DFT results

Q: What does HSE06+D3(BJ) give for trigonal Hf3SSe4Te (space group #156) (uniaxial strain ε = -0.5% along [11-20])?
A: The calculated energy gap is 0.00 eV.

Task: estimate the LDA result for Ti4ZnInN2 (space group P-6m2).
Answer: calculated energy gap 0.00 eV

Q: What does HSE12 give for Ag2CdGeTe4 (space group I-42m)?
A: The calculated energy gap is 0.86 eV.

Task: estimate the PBEsol result for tetragonal InAl2NP2 (space group #119) (shear strain of +2.25% between the [100] and [001] directions).
Answer: calculated energy gap 0.32 eV